First-principles data

Ti6ZnTe2 in P-62m, hexagonal by PBEsol => bulk modulus K 124 GPa
Cr2Pd2AgAu3 in Fmmm, orthorhombic by SevenNet-l3i5 (machine-learned potential) => bulk modulus K 134 GPa
PtZnAg7 in Imm2, orthorhombic by PET-OMat-S (machine-learned potential) => bulk modulus K 98 GPa
LaPd2SbP in P4/nmm, tetragonal by PET-OMat-S (machine-learned potential) => bulk modulus K 103 GPa
Co2NiTe6 in P-31m by LDA => bulk modulus K 68 GPa
Mg4Pd2Ag3 in P-3m1 by PBEsol => bulk modulus K 89 GPa
In2GaAl2As5 in C2/m, monoclinic by PET-MAD-S 1.6 (machine-learned potential) => bulk modulus K 74 GPa
RbNaLiAsCl6 in R3, rhombohedral by SevenNet-l3i5+D3(BJ) (machine-learned potential) => bulk modulus K 14 GPa
TaW2Mo in Fm-3m by PET-OMAD-S (machine-learned potential) => bulk modulus K 260 GPa
Zr6Sc2Si in Immm, orthorhombic by MACE-MPA-0 (machine-learned potential) => bulk modulus K 81 GPa
BaAu2SnSb in I-4m2, tetragonal by PBEsol => bulk modulus K 69 GPa
La6NSe3S2 in C2/m, monoclinic by PET-OMAD-S (machine-learned potential) => bulk modulus K 74 GPa
Cs4STe in R-3m, rhombohedral by MACE-MPA-0 (machine-learned potential) => bulk modulus K 15 GPa
La4PAs3 in Cmmm, orthorhombic by SevenNet-l3i5 (machine-learned potential) => bulk modulus K 67 GPa
RhIn2 in I4/mcm, tetragonal by PBEsol => bulk modulus K 96 GPa
SrMgCu2Zn2 in P-3m1, trigonal by SevenNet-0 (machine-learned potential) => bulk modulus K 48 GPa
HfTi4MoN6 in C2/m by PET-OMat-S (machine-learned potential) => bulk modulus K 264 GPa
Ge2Si7C in Imm2 by GAM => bulk modulus K 95 GPa
Al3AsP2 in Cc, monoclinic by GFN1-xTB (tight binding) => bulk modulus K 69 GPa
Mn5Co6Si in Immm, orthorhombic by MACE-MPA-0 (machine-learned potential) => bulk modulus K 175 GPa
Ga2GeTe in I-42d, tetragonal by PBEsol => bulk modulus K 52 GPa
Zr2SiGeO8 in I-4m2, tetragonal by r2SCAN => bulk modulus K 219 GPa
Co2Cu5 in C2/m, monoclinic by EAM (force field) => bulk modulus K 130 GPa
Ti6Bi2N in P-3m1, trigonal by PBEsol => bulk modulus K 123 GPa
La2PdGe2 in C2/m, monoclinic by PET-OMAD-S (machine-learned potential) => bulk modulus K 74 GPa
La4PtNiPd2 in Pmm2 by r2SCAN => bulk modulus K 72 GPa
YSc3O6 in Pmn21, orthorhombic by r2SCAN => bulk modulus K 139 GPa
CoNi3 in P4/mmm by MEAM (force field) => bulk modulus K 198 GPa
Sr4MgIn3 in R-3m by PET-OMat-S (machine-learned potential) => bulk modulus K 25 GPa
tI32-BaGe3 by PBEsol => bulk modulus K 52 GPa
Hf3Ti2In3 in P63/mcm, hexagonal by HSE06 => bulk modulus K 115 GPa
CuAg3Zn2Sn2S8 in P1, triclinic by PBEsol => bulk modulus K 65 GPa